First-principles data

We ran PBEsol on ZrRuCoMg (F-43m) and found that its frequency of the lowest Γ-point optical mode (negative values denote imaginary frequencies) is 163.9 cm^-1. We ran PBEsol+DMFT on TiTaO$_4$ (P2$_1$2$_1$2) and found that its calculated band gap is 0.0 eV. When Ti$_3$Mo$_4$ (I4/mmm) (using the V$_3$Mo$_4$ cell parameters) is calculated with PBEsol, the D(E) averaged from about 0.2 eV below to about 0.2 eV above E$_F$ is 1.222 states/eV per atom. We ran r2SCAN on CsPo (Pbam) and found that its formation enthalpy is -1.0 eV atom⁻¹. When V$_7$Rh (I4/mmm) (-3% equibiaxial strain in (001)) is calculated with WC (remark: doubtful: the average over energy may be far from the value at the Fermi level itself, and can even change the other way), the D(E) averaged from about 0.2 eV below to about 0.2 eV above E$_F$ is 0.853 states/eV per atom. When L12 TiPd$_3$ (Pm-3m) (uniaxial [111] strain of -2.4%) is calculated with r2SCAN, the D(E) averaged from about 0.2 eV below to about 0.2 eV above E$_F$ is 0.491 states/eV per atom, the mean magnitude of the group velocity on the Fermi surface is 2.320 10⁵ m/s, the strain-induced change in total energy is 8.438 meV per atom and the σ$_{uniaxial}$ (tensile > 0) is -7.597 GPa. When Y$_4$In$_2$O (P2$_1$/m) is calculated with r2SCAN, the D(E) averaged from about 0.4 eV below to about 0.4 eV above E$_F$ is 0.530 states/eV per atom. We ran PBEsol on Ni$_2$CuSn$_4$ (R-3m) (-1% equibiaxial strain in (0001)) and found that its average volume per atom is 18 Å³ per atom. When Nb2MoO8 (Cmm2) (at 7.5 GPa) is calculated with MS-PBEl, the directionally averaged hole effective mass (harmonic mean) is 2.256 mₑ. When CeNi2P2 (I4/mmm) (+0.8% biaxial strain in the (100) plane) is calculated with r2SCAN, the strain-induced change in total energy is 1.554 meV per atom and the ⟨σ$_∥$⟩ (tension positive) is 2.131 GPa. We ran PBEsol on Mn$_3$PdNi$_4$ (I4/mmm) and found that its average volume per atom is 11 Å³ per atom. When C$_2$H$_6$Cl$_2$SO (P2$_1$) (under an applied pressure of 4 GPa) is calculated with PBEsol+D3, the calculated minimum vertical band gap is 2.405 eV. We ran vdW-DF2 on TiNbCo$_4$ (F-43m) and found that its D(E) averaged from about 0.2 eV below to about 0.2 eV above E$_F$ is 1.698 states/eV per atom. When CoNi$_2$In$_3$ (P-3m1) is calculated with HSE06, the net magnetization is 0.3 μ_B/atom. When La$_3$CuZrS$_7$ (P6$_3$) (-1.2% equibiaxial strain in (10-10)) is calculated with HISS, the average electron effective mass is 0.66 mₑ. We ran PET-OMAD-S (machine-learned potential) on Sc$_3$ZrIr$_2$Rh$_2$ (P4mm) and found that its frequency of the lowest Γ-point optical mode (negative values denote imaginary frequencies) is 63.87 cm^-1.